formula & space group & functional & theoretical band-gap energy [eV] & measured \\
\hline
Ga2ZrO5 & Cmcm & HSE06 hybrid DFT & 5.24 & - \\
CsK2Sb & F-43m, no. 216 & HSE06+D3 & 1.31 & CsK2Sb (cubic, Fm-3m): band gap = 1.0 eV (p-type photocathode) \\
ilmenite NaNbO3 & - & HSE06 hybrid DFT & 5.66 & NaNbO3 (Pbcm): band gap = 3.4 eV (photoconductivity) \\
Pb2MgSe3 & P21/m, no. 11 & HSE06 hybrid DFT & 1.08 & - \\